Relaxed structures from a DFT study of interstitial H near the interface of pseudomorphic In0.5Ga0.5P on GaAs(001)

They can include metastable forms and reference structures, such as a clean host or a free molecule. Learned potentials proposed many of the starting structures, and made any amorphous part.

A periodic cell (As48Ga76HIn20P48, net moment 1 μB), relaxed in r2SCAN:
193
Lattice="11.3359 0 0 0 11.3359 0 0 0 33.8213" pbc="T T T"
Ga 2.831 2.838 0.624
Ga 8.5 2.837 0.624
Ga 2.832 8.505 0.624
Ga 8.499 8.506 0.624
Ga 5.666 0.003 0.658
Ga 11.333 0.004 0.657
Ga 5.665 5.671 0.657
Ga 11.334 5.671 0.658
As 1.404 1.441 2.058
As 7.073 1.441 2.059
As 4.261 4.232 2.058
As 9.929 4.231 2.058
As 1.405 7.108 2.059
As 7.072 7.109 2.058
As 4.261 9.899 2.059
As 9.929 9.9 2.058
Ga 2.833 0.002 3.449
Ga 8.501 0.002 3.449
Ga 2.833 5.67 3.449
Ga 8.501 5.67 3.448
Ga -0.001 2.836 3.491
Ga 5.667 2.836 3.49
Ga -0.001 8.504 3.49
Ga 5.667 8.504 3.491
As 4.246 1.41 4.886
As 9.915 1.41 4.886
As 1.422 4.26 4.887
As 7.09 4.26 4.886
As 4.246 7.078 4.886
As 9.914 7.078 4.886
As 1.422 9.928 4.886
As 7.09 9.928 4.886
Ga 0.001 0.001 6.303
Ga 5.669 0.001 6.303
Ga 2.835 2.835 6.3
Ga 8.502 2.835 6.299
Ga 0.001 5.669 6.303
Ga 5.669 5.669 6.303
Ga 2.834 8.503 6.299
Ga 8.503 8.503 6.299
As 1.418 1.418 7.717
As 7.086 1.419 7.717
As 4.253 4.25 7.717
As 9.921 4.25 7.715
As 1.418 7.087 7.717
As 7.086 7.087 7.716
As 4.253 9.918 7.715
As 9.921 9.918 7.717
Ga 2.837 -0.001 9.133
Ga 8.504 0 9.134
Ga 0.001 2.835 9.133
Ga 5.67 2.834 9.134
Ga 2.836 5.668 9.134
Ga 8.504 5.668 9.133
Ga 0.003 8.503 9.134
Ga 5.669 8.502 9.132
As 4.254 1.417 10.547
As 9.922 1.419 10.548
As 1.418 4.249 10.547
As 7.087 4.249 10.546
As 4.254 7.088 10.547
As 9.922 7.086 10.546
As 1.42 9.917 10.548
As 7.085 9.917 10.546
Ga 0.005 0.001 11.966
Ga 5.673 0.001 11.968
Ga 2.835 2.831 11.968
Ga 8.504 2.834 11.971
Ga 0.003 5.669 11.967
Ga 5.672 5.668 11.964
Ga 2.837 8.501 11.972
Ga 8.503 8.501 11.967
As 1.423 1.411 13.382
As 7.094 1.41 13.382
As 4.249 4.257 13.371
As 9.913 4.263 13.38
As 1.423 7.076 13.38
As 7.094 7.076 13.379
As 4.249 9.928 13.379
As 9.915 9.927 13.371
Ga 2.839 0 14.83
Ga 8.516 0.001 14.825
Ga 0 2.837 14.789
Ga 5.669 2.837 14.782
Ga 2.836 5.656 14.821
Ga 8.504 5.668 14.834
Ga 5.672 8.503 14.781
Ga 11.333 8.504 14.779
As 9.934 1.442 16.216
As 4.256 1.457 16.207
As 1.407 4.228 16.213
As 7.073 4.23 16.216
As 4.267 7.096 16.195
As 9.932 7.11 16.214
As 1.388 9.908 16.201
As 7.086 9.896 16.201
Ga 5.676 0.011 17.595
Ga 0.001 5.664 17.628
Ga 5.671 5.674 17.633
Ga 2.818 8.491 17.615
Ga 0.051 0.053 17.658
Ga 2.791 2.796 17.693
Ga 8.505 2.833 17.665
Ga 8.505 8.505 17.667
P 4.215 9.966 18.837
P 7.138 1.331 18.947
P 4.181 4.339 18.925
P 9.874 4.326 18.95
P 1.475 7.003 18.937
P 9.874 10.024 18.922
P 1.555 1.265 19.008
P 7.151 6.998 18.951
In 0.051 2.792 20.334
In 11.32 8.504 20.347
Ga 8.522 0.001 20.392
In 5.668 2.86 20.353
Ga 2.836 5.666 20.394
Ga 8.51 5.664 20.398
In 5.653 8.53 20.378
Ga 3.255 10.953 20.799
H 4.318 10.042 21.693
P 9.79 1.459 21.78
P 4.139 1.551 21.848
P 7.215 4.245 21.793
P 1.523 4.255 21.787
P 4.109 7.099 21.789
P 9.786 7.105 21.79
P 7.247 9.912 21.785
P 1.466 9.855 21.856
In 11.309 0.028 23.217
Ga 8.492 2.832 23.232
In 5.66 5.677 23.2
In 11.324 5.677 23.207
Ga 8.512 8.516 23.228
In 5.637 11.325 23.178
Ga 2.815 2.896 23.25
Ga 2.807 8.486 23.253
P 1.532 1.434 24.635
P 7.201 1.402 24.632
P 9.79 4.257 24.634
P 7.197 7.099 24.628
P 4.134 4.278 24.659
P 1.525 7.062 24.665
P 4.114 9.925 24.65
P 9.798 9.928 24.65
Ga 8.491 5.676 26.048
Ga 2.827 0.006 26.058
Ga 8.496 0.01 26.06
In 5.673 2.827 26.052
In 11.328 2.841 26.064
Ga 2.829 5.671 26.081
In 5.66 8.513 26.063
In 11.334 8.505 26.069
P 4.13 1.415 27.477
P 9.799 1.413 27.483
P 1.526 4.26 27.489
P 7.194 4.267 27.473
P 4.132 7.085 27.488
P 9.792 7.079 27.477
P 1.525 9.939 27.483
P 7.196 9.936 27.481
In 5.66 0.006 28.921
In 11.329 0.007 28.927
Ga 2.83 2.835 28.877
Ga 8.496 2.842 28.87
In 5.664 5.671 28.923
In 11.327 5.674 28.923
Ga 2.829 8.512 28.876
Ga 8.494 8.507 28.873
P 1.546 1.445 30.32
P 7.211 1.448 30.314
P 4.115 4.23 30.317
P 9.781 4.23 30.316
P 1.543 7.116 30.315
P 7.212 7.114 30.317
P 4.115 9.901 30.319
P 9.781 9.897 30.317
Ga 2.831 0.004 31.712
Ga 8.496 0.005 31.707
Ga 2.829 5.673 31.707
Ga 8.498 5.672 31.709
In 5.664 2.838 31.753
In 11.332 2.839 31.752
In 5.664 8.506 31.752
In 11.331 8.507 31.753
P 4.188 1.331 33.157
P 9.854 1.331 33.155
P 1.475 4.345 33.155
P 7.143 4.344 33.156
P 4.186 6.998 33.155
P 9.855 6.998 33.156
P 1.475 10.011 33.157
P 7.143 10.013 33.156

A periodic cell (As48Ga76HIn20P48, net moment 1 μB), relaxed in r2SCAN:
193
Lattice="11.3359 0 0 0 11.3359 0 0 0 33.8213" pbc="T T T"
Ga 2.833 2.838 0.631
Ga 8.502 2.837 0.629
Ga 2.834 8.506 0.629
Ga 8.501 8.505 0.63
Ga 0 0.004 0.663
Ga 5.669 0.003 0.664
Ga 0 5.671 0.664
Ga 5.668 5.672 0.663
As 1.405 1.441 2.063
As 7.074 1.441 2.063
As 4.262 4.232 2.063
As 9.93 4.231 2.062
As 1.406 7.109 2.062
As 7.074 7.109 2.063
As 4.262 9.899 2.063
As 9.93 9.9 2.062
Ga 2.833 0.001 3.455
Ga 8.502 0.001 3.455
Ga 5.667 2.835 3.496
Ga 11.335 2.835 3.497
Ga 2.833 5.669 3.455
Ga 8.501 5.669 3.455
Ga -0.001 8.503 3.496
Ga 5.667 8.503 3.497
As 4.246 1.409 4.891
As 9.913 1.409 4.892
As 1.421 4.259 4.891
As 7.089 4.259 4.891
As 4.246 7.077 4.892
As 9.914 7.077 4.891
As 1.421 9.927 4.891
As 7.09 9.927 4.891
Ga 5.667 -0.001 6.308
Ga 2.833 2.833 6.305
Ga 8.501 2.833 6.306
Ga 5.667 5.667 6.309
Ga 11.335 5.667 6.309
Ga 2.832 8.501 6.305
Ga 8.501 8.501 6.305
Ga 11.334 11.335 6.309
As 1.415 1.417 7.722
As 7.083 1.416 7.723
As 4.25 4.248 7.723
As 9.919 4.247 7.722
As 1.415 7.084 7.722
As 7.083 7.085 7.722
As 4.251 9.915 7.721
As 9.919 9.915 7.722
Ga 5.666 2.831 9.138
Ga 11.334 2.831 9.138
Ga 2.832 5.665 9.139
Ga 8.5 5.665 9.138
Ga 5.666 8.499 9.138
Ga 11.334 8.499 9.138
Ga 2.832 11.333 9.136
Ga 8.5 11.333 9.139
As 4.25 1.414 10.552
As 9.919 1.415 10.554
As 1.414 4.245 10.554
As 7.083 4.245 10.553
As 4.25 7.083 10.554
As 9.918 7.082 10.553
As 1.415 9.914 10.552
As 7.083 9.913 10.554
Ga 2.832 2.828 11.97
Ga 8.5 2.829 11.971
Ga 5.666 5.663 11.967
Ga 11.333 5.663 11.968
Ga 2.832 8.498 11.971
Ga 8.499 8.496 11.971
Ga -0.001 11.331 11.967
Ga 5.665 11.331 11.966
As 1.42 1.404 13.385
As 7.087 1.403 13.383
As 4.245 4.252 13.382
As 9.911 4.254 13.386
As 1.42 7.072 13.383
As 7.088 7.069 13.385
As 4.245 9.921 13.385
As 9.913 9.921 13.382
Ga 5.667 2.829 14.78
Ga 11.331 2.826 14.779
Ga 2.83 5.659 14.817
Ga 8.498 5.661 14.827
Ga 5.664 8.492 14.779
Ga 11.332 8.495 14.778
Ga 2.834 11.332 14.822
Ga 8.499 11.328 14.818
As 4.263 1.436 16.214
As 9.92 1.434 16.212
As 1.4 4.224 16.21
As 7.07 4.221 16.221
As 4.262 7.089 16.211
As 9.928 7.101 16.216
As 1.404 9.891 16.208
As 7.074 9.887 16.209
Ga 2.833 2.836 17.641
Ga 5.664 5.653 17.627
Ga 11.332 5.658 17.616
Ga 2.83 8.485 17.632
Ga 8.498 8.494 17.649
Ga 5.676 11.33 17.606
Ga 11.328 11.328 17.601
Ga 8.495 2.826 17.659
P 1.461 1.335 18.918
P 9.861 4.326 18.948
P 1.468 6.996 18.935
P 7.137 6.992 18.947
P 4.202 9.983 18.912
P 9.865 9.995 18.936
P 7.134 1.32 18.953
P 4.186 4.323 18.957
Ga 2.794 11.284 20.306
Ga 8.52 0.001 20.371
In 0.008 2.831 20.366
In 5.626 2.785 20.398
Ga 2.835 5.681 20.375
Ga 8.49 5.651 20.386
In 5.667 8.502 20.361
In 11.318 8.479 20.358
P 9.793 1.433 21.79
P 7.202 4.219 21.793
P 1.542 4.265 21.783
P 4.123 7.103 21.79
P 9.777 7.083 21.793
P 1.525 9.881 21.771
P 7.25 9.888 21.77
P 3.937 1.24 21.981
H 3.148 0.374 22.878
In 0.011 0.006 23.197
Ga 8.518 2.849 23.223
In 0.002 5.685 23.208
In 5.68 5.68 23.197
Ga 2.84 8.512 23.218
Ga 8.518 8.498 23.228
In 5.776 11.299 23.241
Ga 2.797 2.922 23.274
P 9.809 4.263 24.639
P 1.541 7.1 24.636
P 7.205 7.095 24.637
P 4.15 9.921 24.635
P 9.808 9.928 24.633
P 1.515 1.441 24.651
P 7.236 1.442 24.654
P 4.144 4.291 24.656
Ga 2.839 0.013 26.043
Ga 8.503 5.676 26.05
Ga 8.518 0.004 26.064
In 5.667 2.842 26.066
In 11.323 2.843 26.085
Ga 2.833 5.693 26.068
In 0.004 8.512 26.066
In 5.664 8.499 26.074
P 4.135 1.413 27.477
P 9.801 1.41 27.496
P 1.534 4.275 27.482
P 7.204 4.27 27.477
P 4.135 7.082 27.496
P 9.804 7.081 27.475
P 1.54 9.942 27.474
P 7.204 9.936 27.476
In 0.008 0.004 28.93
In 5.67 0.007 28.923
Ga 2.835 2.844 28.874
Ga 8.497 2.842 28.881
In -0.001 5.679 28.928
In 5.672 5.67 28.931
Ga 2.833 8.515 28.88
Ga 8.504 8.508 28.873
P 7.213 1.449 30.32
P 1.553 1.451 30.318
P 4.121 4.23 30.319
P 9.787 4.233 30.317
P 1.548 7.121 30.319
P 7.219 7.118 30.317
P 4.122 9.903 30.319
P 9.79 9.898 30.316
Ga 2.836 0.008 31.714
Ga 8.502 0.004 31.711
Ga 2.833 5.675 31.712
Ga 8.502 5.674 31.713
In 0 2.84 31.757
In 5.666 2.838 31.762
In 5.669 8.507 31.757
In 11.335 8.508 31.761
P 4.19 1.331 33.162
P 9.858 1.331 33.157
P 1.478 4.346 33.157
P 7.147 4.346 33.158
P 4.19 6.999 33.157
P 9.857 6.999 33.16
P 1.479 10.015 33.158
P 7.147 10.013 33.158

A periodic cell (As48Ga76HIn20P48, charge -1), relaxed in r2SCAN:
193
Lattice="11.3359 0 0 0 11.3359 0 0 0 33.8213" pbc="T T T"
Ga 2.832 2.832 0.624
Ga 8.501 2.832 0.625
Ga 2.833 8.501 0.625
Ga 8.501 8.5 0.624
Ga 5.667 5.666 0.658
Ga 11.334 5.666 0.658
Ga 5.665 11.332 0.658
Ga 11.335 11.334 0.658
As 1.405 1.437 2.061
As 7.072 1.437 2.06
As 4.261 4.228 2.061
As 9.928 4.228 2.062
As 1.405 7.105 2.061
As 7.073 7.105 2.061
As 4.26 9.896 2.063
As 9.929 9.896 2.061
Ga 2.833 0.001 3.455
Ga 8.502 0 3.453
Ga 0 2.834 3.496
Ga 5.668 2.834 3.495
Ga 2.834 5.668 3.454
Ga 8.502 5.668 3.454
Ga 0 8.502 3.495
Ga 5.668 8.502 3.496
As 4.246 1.411 4.892
As 9.914 1.41 4.892
As 1.422 4.26 4.892
As 7.089 4.26 4.892
As 4.246 7.078 4.892
As 9.914 7.078 4.892
As 1.421 9.928 4.892
As 7.09 9.928 4.892
Ga 0.001 0.002 6.311
Ga 5.669 0.003 6.311
Ga 2.835 2.837 6.308
Ga 8.503 2.836 6.308
Ga 0.001 5.67 6.312
Ga 5.669 5.67 6.312
Ga 2.835 8.504 6.308
Ga 8.503 8.504 6.309
As 1.417 1.422 7.725
As 7.086 1.422 7.725
As 4.253 4.253 7.725
As 9.92 4.253 7.725
As 1.417 7.09 7.725
As 7.085 7.09 7.726
As 4.252 9.921 7.724
As 9.921 9.921 7.725
Ga 2.836 0.004 9.145
Ga 8.505 0.005 9.145
Ga 0.002 2.839 9.145
Ga 5.67 2.839 9.145
Ga 2.836 5.673 9.146
Ga 8.504 5.672 9.145
Ga 0.002 8.506 9.145
Ga 5.669 8.508 9.145
As 4.254 1.424 10.557
As 9.922 1.424 10.559
As 1.418 4.255 10.558
As 7.087 4.254 10.559
As 4.253 7.093 10.558
As 9.922 7.092 10.558
As 1.419 9.922 10.558
As 7.086 9.923 10.557
Ga 0.004 0.007 11.978
Ga 5.674 0.009 11.978
Ga 2.837 2.84 11.981
Ga 8.505 2.84 11.984
Ga 0.003 5.674 11.979
Ga 5.672 5.677 11.977
Ga 2.836 8.508 11.984
Ga 8.502 8.507 11.98
As 1.426 1.416 13.391
As 7.092 1.419 13.396
As 4.248 4.269 13.386
As 9.917 4.267 13.392
As 1.422 7.084 13.395
As 7.095 7.082 13.393
As 4.254 9.934 13.387
As 9.914 9.935 13.386
Ga 2.845 0.007 14.831
Ga 8.507 0.006 14.837
Ga 0.003 2.843 14.793
Ga 5.673 2.854 14.794
Ga 2.84 5.674 14.837
Ga 8.507 5.674 14.844
Ga 5.674 8.511 14.793
Ga 11.328 8.509 14.792
As 9.935 1.448 16.222
As 4.269 1.455 16.214
As 1.409 4.237 16.223
As 7.074 4.245 16.234
As 4.274 7.11 16.217
As 9.926 7.119 16.233
As 1.408 9.904 16.203
As 7.087 9.899 16.223
Ga 0.023 0.015 17.618
Ga 5.679 0.012 17.611
Ga 0.003 5.679 17.631
Ga 2.838 8.509 17.638
Ga 2.833 2.835 17.666
Ga 8.503 2.841 17.666
Ga 5.692 5.706 17.655
Ga 8.484 8.492 17.695
P 4.204 4.344 18.933
P 1.486 7.007 18.947
P 4.186 10.023 18.888
P 9.895 10.007 18.924
P 1.484 1.333 18.957
P 7.154 1.33 18.958
P 9.861 4.349 18.95
P 7.092 7.061 19.018
Ga 8.569 0.005 20.381
In 0.008 2.843 20.359
In 5.68 2.857 20.364
Ga 2.84 5.654 20.389
Ga 8.489 5.694 20.381
In 0.014 8.511 20.373
Ga 2.885 11.326 20.416
In 5.571 8.652 20.512
P 9.813 1.449 21.797
P 4.099 1.516 21.782
P 1.538 4.244 21.794
P 7.238 4.235 21.795
P 4.114 7.046 21.808
P 9.821 7.081 21.791
P 1.558 9.909 21.797
P 7.376 9.894 21.785
H 4.463 9.959 21.787
In 5.511 11.142 23.006
In 0.011 -0.001 23.199
Ga 8.47 2.789 23.241
Ga 2.832 2.869 23.232
In 5.681 5.649 23.204
In 0 5.653 23.214
Ga 2.867 8.513 23.218
Ga 8.576 8.494 23.23
P 7.122 1.317 24.542
P 1.545 1.42 24.638
P 9.784 4.23 24.63
P 1.538 7.078 24.635
P 7.217 7.092 24.623
P 4.144 4.252 24.656
P 4.105 9.902 24.712
P 9.833 9.92 24.657
Ga 8.471 0.012 26.003
In 5.691 2.779 26.014
Ga 2.831 5.669 26.049
Ga 8.496 5.659 26.038
Ga 2.825 0.001 26.079
In 11.33 2.827 26.054
In 0.017 8.489 26.07
In 5.678 8.491 26.07
P 4.138 1.412 27.484
P 9.785 1.396 27.46
P 7.191 4.241 27.456
P 1.53 4.256 27.475
P 4.135 7.064 27.485
P 9.797 7.066 27.474
P 1.524 9.927 27.502
P 7.21 9.93 27.473
Ga 2.832 2.833 28.868
Ga 8.498 2.829 28.854
In 5.666 5.646 28.909
In 11.332 5.662 28.914
Ga 2.837 8.498 28.873
Ga 8.5 8.498 28.863
In 5.668 11.329 28.911
In 11.313 11.334 28.917
P 1.541 1.437 30.31
P 7.215 1.439 30.311
P 4.115 4.22 30.321
P 9.782 4.219 30.31
P 1.546 7.105 30.315
P 7.212 7.099 30.306
P 4.122 9.891 30.319
P 9.778 9.887 30.321
In 5.668 2.828 31.749
In 11.333 2.831 31.746
Ga 2.832 5.665 31.707
Ga 8.5 5.664 31.701
In -0.001 8.499 31.749
In 5.67 8.494 31.746
Ga 2.83 11.334 31.702
Ga 8.496 11.333 31.707
P 4.187 1.324 33.156
P 9.855 1.325 33.156
P 1.475 4.337 33.156
P 7.144 4.338 33.155
P 4.189 6.993 33.157
P 9.855 6.991 33.154
P 1.477 10.006 33.156
P 7.142 10.004 33.157

A periodic cell (As48Ga76HIn20P48, charge -1), relaxed in r2SCAN:
193
Lattice="11.3359 0 0 0 11.3359 0 0 0 33.8213" pbc="T T T"
Ga 8.501 2.843 0.627
Ga 2.832 2.851 0.634
Ga 2.833 8.513 0.627
Ga 8.499 8.514 0.631
Ga 5.672 0.01 0.666
Ga 11.334 0.011 0.662
Ga 0 5.678 0.664
Ga 5.664 5.679 0.662
As 1.404 1.447 2.065
As 7.076 1.446 2.067
As 4.26 4.241 2.068
As 9.929 4.236 2.064
As 1.406 7.115 2.064
As 7.072 7.114 2.064
As 4.262 9.904 2.064
As 9.929 9.906 2.065
Ga 2.829 0.003 3.453
Ga 8.499 0.003 3.456
Ga 5.663 2.837 3.496
Ga 11.33 2.836 3.497
Ga 2.828 5.673 3.456
Ga 8.497 5.67 3.453
Ga 5.662 8.504 3.496
Ga 11.331 8.505 3.495
As 4.241 1.409 4.89
As 9.909 1.409 4.892
As 1.417 4.259 4.891
As 7.085 4.259 4.891
As 4.241 7.077 4.892
As 9.91 7.077 4.89
As 1.417 9.926 4.89
As 7.085 9.926 4.891
Ga 2.825 2.829 6.303
Ga 8.493 2.828 6.304
Ga 5.659 5.662 6.308
Ga 11.328 5.663 6.307
Ga 2.825 8.496 6.303
Ga 8.494 8.497 6.304
Ga 5.66 11.33 6.307
Ga 11.327 11.33 6.307
As 1.407 1.41 7.718
As 7.076 1.41 7.72
As 4.243 4.241 7.72
As 9.912 4.241 7.718
As 1.409 7.078 7.72
As 7.076 7.078 7.719
As 4.244 9.907 7.717
As 9.911 9.909 7.72
Ga 5.655 2.819 9.136
Ga 11.324 2.82 9.135
Ga 2.822 5.654 9.138
Ga 8.491 5.655 9.134
Ga 5.655 8.488 9.135
Ga 11.324 8.489 9.136
Ga 2.82 11.32 9.131
Ga 8.489 11.323 9.138
As 4.236 1.397 10.542
As 9.908 1.404 10.55
As 1.404 4.231 10.549
As 7.074 4.233 10.545
As 4.242 7.07 10.55
As 9.908 7.07 10.546
As 1.406 9.901 10.548
As 7.07 9.9 10.548
Ga 2.817 2.803 11.965
Ga 8.486 2.816 11.969
Ga 5.657 5.645 11.964
Ga 11.319 5.647 11.963
Ga 2.819 8.481 11.97
Ga 8.486 8.48 11.966
Ga 5.646 11.313 11.963
Ga 11.322 11.315 11.965
As 1.404 1.385 13.383
As 7.066 1.389 13.369
As 4.238 4.22 13.364
As 9.897 4.24 13.38
As 1.408 7.05 13.373
As 7.079 7.051 13.379
As 4.231 9.901 13.383
As 9.897 9.904 13.371
Ga 5.651 2.804 14.785
Ga 11.312 2.809 14.78
Ga 2.823 5.62 14.795
Ga 8.486 5.643 14.831
Ga 5.653 8.469 14.779
Ga 11.315 8.473 14.768
Ga 2.812 11.305 14.825
Ga 8.474 11.312 14.802
As 4.245 1.406 16.211
As 9.881 1.42 16.191
As 1.396 4.201 16.197
As 7.057 4.198 16.218
As 4.257 7.035 16.179
As 9.918 7.082 16.212
As 1.378 9.859 16.2
As 7.063 9.871 16.198
Ga 2.802 2.792 17.647
Ga 5.654 5.625 17.636
Ga 11.33 5.635 17.609
Ga 2.814 8.413 17.591
Ga 8.483 8.48 17.648
Ga 5.643 11.286 17.611
Ga 11.279 11.31 17.577
Ga 8.474 2.806 17.672
P 4.17 9.88 18.845
P 1.407 1.283 18.879
P 9.872 4.313 18.936
P 1.458 6.968 18.936
P 7.142 6.978 18.94
P 9.841 9.984 18.935
P 7.095 1.3 18.955
P 4.168 4.286 18.95
Ga 2.813 11.244 20.213
In 0 2.796 20.361
In 5.687 2.852 20.398
Ga 2.82 5.639 20.393
Ga 8.573 5.709 20.386
In 0.027 8.522 20.357
In 5.644 8.466 20.355
Ga 8.481 11.319 20.389
H 3.77 0.89 20.915
P 7.31 4.306 21.746
P 9.774 1.417 21.79
P 1.532 4.214 21.8
P 4.118 7.062 21.798
P 9.827 7.148 21.797
P 1.578 9.918 21.76
P 7.185 9.889 21.783
P 4.889 2.239 22.648
In 0.026 0.007 23.181
Ga 8.487 2.841 23.229
In 5.677 5.601 23.204
In 0.006 5.68 23.206
Ga 2.835 8.499 23.209
Ga 8.502 8.515 23.231
In 5.707 -0.001 23.251
Ga 2.838 2.946 23.343
P 1.529 1.439 24.643
P 9.807 4.264 24.639
P 1.528 7.118 24.647
P 7.199 7.088 24.627
P 4.128 9.921 24.629
P 9.821 9.941 24.634
P 7.298 1.384 24.711
P 4.081 4.414 24.78
Ga 2.837 0.02 26.046
In 5.67 2.852 25.977
Ga 8.59 0.03 26.104
In 0.011 2.864 26.076
Ga 8.504 5.683 26.05
In 5.686 8.527 26.055
In 11.334 8.527 26.061
Ga 2.828 5.801 26.153
P 4.148 1.436 27.455
P 9.855 1.44 27.539
P 1.531 4.307 27.504
P 7.197 4.266 27.464
P 9.805 7.092 27.482
P 4.155 7.167 27.549
P 1.538 9.953 27.485
P 7.231 9.951 27.481
In 5.678 0.028 28.899
Ga 2.846 2.86 28.86
Ga 8.503 2.862 28.875
In 5.682 5.682 28.915
In 11.326 5.691 28.94
Ga 8.505 8.516 28.877
Ga 2.84 8.566 28.913
In 0.035 0.019 28.956
P 1.577 1.472 30.336
P 7.219 1.461 30.318
P 4.128 4.247 30.317
P 9.78 4.248 30.335
P 1.55 7.137 30.327
P 7.222 7.124 30.326
P 4.135 9.947 30.341
P 9.795 9.909 30.324
Ga 2.848 0.034 31.732
Ga 8.503 0.015 31.706
Ga 2.836 5.686 31.706
Ga 8.499 5.686 31.723
In 5.669 2.849 31.751
In 0.002 2.851 31.752
In -0.001 8.517 31.764
In 5.67 8.519 31.751
P 9.86 1.34 33.158
P 4.2 1.352 33.179
P 1.48 4.357 33.161
P 7.144 4.352 33.166
P 4.191 7.01 33.159
P 9.858 7.009 33.17
P 1.482 10.027 33.164
P 7.149 10.022 33.161

A periodic cell (As48Ga76HIn20P48, charge -1), relaxed in r2SCAN:
193
Lattice="11.3359 0 0 0 11.3359 0 0 0 33.8213" pbc="T T T"
Ga 11.328 -0.001 0.645
Ga 2.824 2.834 0.608
Ga 8.49 2.834 0.612
Ga 5.661 5.664 0.644
Ga 11.327 5.667 0.642
Ga 2.825 8.502 0.613
Ga 8.493 8.5 0.608
Ga 5.662 11.331 0.643
As 1.398 1.439 2.049
As 7.064 1.437 2.05
As 4.252 4.229 2.049
As 9.921 4.23 2.049
As 1.396 7.106 2.049
As 7.065 7.106 2.048
As 4.254 9.898 2.05
As 9.921 9.896 2.048
Ga 2.826 0.002 3.44
Ga 8.495 0.001 3.439
Ga 2.826 5.669 3.439
Ga 8.494 5.669 3.44
Ga 5.658 2.833 3.481
Ga 11.328 2.835 3.481
Ga 5.66 8.503 3.481
Ga 11.327 8.503 3.481
As 4.237 1.411 4.881
As 9.906 1.411 4.879
As 1.414 4.261 4.88
As 7.081 4.26 4.879
As 4.238 7.079 4.879
As 9.906 7.079 4.88
As 1.413 9.929 4.879
As 7.082 9.929 4.88
Ga 5.661 0.003 6.298
Ga 11.329 0.003 6.297
Ga 2.826 2.838 6.294
Ga 8.495 2.837 6.293
Ga 5.66 5.671 6.297
Ga 11.329 5.671 6.297
Ga 2.827 8.505 6.293
Ga 8.495 8.505 6.294
As 1.409 1.423 7.713
As 7.077 1.423 7.713
As 4.244 4.254 7.713
As 9.912 4.253 7.712
As 1.409 7.091 7.713
As 7.077 7.091 7.713
As 4.244 9.921 7.713
As 9.912 9.922 7.713
Ga 2.827 0.005 9.13
Ga 8.495 0.005 9.132
Ga 5.662 2.84 9.13
Ga 11.329 2.839 9.13
Ga 2.827 5.673 9.131
Ga 8.495 5.673 9.13
Ga 5.661 8.507 9.131
Ga 11.329 8.507 9.13
As 4.245 1.425 10.544
As 9.914 1.425 10.546
As 1.409 4.255 10.546
As 7.078 4.255 10.546
As 4.245 7.093 10.546
As 9.913 7.093 10.545
As 1.41 9.923 10.546
As 7.077 9.923 10.547
Ga 5.66 0.008 11.963
Ga 11.33 0.007 11.964
Ga 2.829 2.84 11.968
Ga 8.497 2.841 11.968
Ga 5.662 5.675 11.964
Ga 11.329 5.675 11.964
Ga 2.828 8.509 11.968
Ga 8.496 8.508 11.968
As 1.417 1.416 13.379
As 7.083 1.417 13.377
As 4.241 4.266 13.378
As 9.908 4.267 13.379
As 1.416 7.084 13.378
As 7.085 7.084 13.379
As 4.239 9.936 13.379
As 9.908 9.934 13.378
Ga 2.827 0.007 14.825
Ga 8.494 0.007 14.82
Ga 5.666 2.846 14.78
Ga 11.332 2.842 14.778
Ga 2.829 5.676 14.821
Ga 8.496 5.676 14.825
Ga 5.664 8.512 14.778
Ga 11.331 8.51 14.779
As 4.263 1.448 16.206
As 9.921 1.449 16.203
As 1.4 4.238 16.209
As 7.068 4.241 16.216
As 4.258 7.116 16.204
As 9.925 7.117 16.211
As 1.397 9.904 16.212
As 7.07 9.903 16.211
Ga 5.667 0.011 17.617
Ga 11.316 0.007 17.613
Ga 2.835 2.842 17.644
Ga 5.663 5.689 17.621
Ga 11.33 5.679 17.618
Ga 2.832 8.507 17.649
Ga 8.499 2.84 17.653
Ga 8.497 8.509 17.658
P 1.462 1.34 18.913
P 7.146 1.336 18.938
P 4.193 4.35 18.93
P 9.859 4.345 18.938
P 1.468 7.009 18.937
P 4.197 10.004 18.927
P 9.85 10.013 18.946
P 7.131 7.02 18.951
Ga 2.825 0.006 20.345
In 5.673 2.847 20.346
In 0.021 2.854 20.352
Ga 2.825 5.669 20.382
Ga 8.495 5.676 20.384
In 11.331 8.513 20.363
In 5.689 8.553 20.392
Ga 8.477 11.325 20.411
P 4.095 1.448 21.709
P 9.816 1.435 21.752
P 1.559 4.238 21.792
P 7.223 4.234 21.79
P 4.124 7.11 21.758
P 9.776 7.115 21.78
P 1.556 9.913 21.773
P 7.155 9.984 21.855
In 0.008 0.01 23.191
Ga 8.565 2.838 23.206
In 0.003 5.68 23.177
In 5.673 5.695 23.185
Ga 2.833 8.488 23.208
Ga 8.479 8.537 23.201
Ga 2.887 2.812 23.25
In 5.544 0.169 23.35
P 1.535 1.418 24.625
P 7.359 1.408 24.621
H 4.453 1.474 24.58
P 4.108 4.338 24.613
P 9.822 4.271 24.622
P 1.517 7.096 24.619
P 7.218 7.087 24.62
P 4.118 9.864 24.635
P 9.829 9.903 24.617
In 5.522 2.657 25.861
Ga 2.859 0.009 26.024
In 0.006 2.836 26.044
Ga 8.467 5.628 26.046
Ga 2.826 5.708 26.039
In 5.677 8.486 26.05
Ga 8.575 11.328 26.042
In 11.33 8.49 26.06
P 7.121 4.17 27.374
P 4.104 1.388 27.527
P 9.829 1.409 27.487
P 1.54 4.268 27.463
P 4.137 7.077 27.482
P 9.78 7.055 27.457
P 1.531 9.925 27.465
P 7.212 9.938 27.451
Ga 8.467 2.846 28.814
Ga 8.491 8.494 28.848
Ga 2.823 2.836 28.881
In 5.684 5.618 28.861
In 11.325 5.661 28.899
Ga 2.825 8.504 28.859
In 0.012 11.325 28.918
In 5.672 11.327 28.915
P 1.536 1.443 30.325
P 7.219 1.444 30.299
P 4.118 4.231 30.308
P 9.765 4.219 30.286
P 1.539 7.105 30.302
P 7.199 7.092 30.283
P 4.115 9.887 30.311
P 9.778 9.887 30.301
Ga 2.832 -0.001 31.698
In 5.662 2.828 31.731
In 11.309 2.834 31.735
Ga 2.827 5.668 31.692
Ga 8.492 5.665 31.68
In 5.661 8.484 31.729
In 11.327 8.498 31.734
Ga 8.495 11.334 31.689
P 4.186 1.327 33.148
P 9.844 1.324 33.149
P 1.464 4.338 33.139
P 7.138 4.339 33.141
P 4.18 6.992 33.149
P 9.847 6.991 33.14
P 1.47 10.006 33.144
P 7.136 10.001 33.137
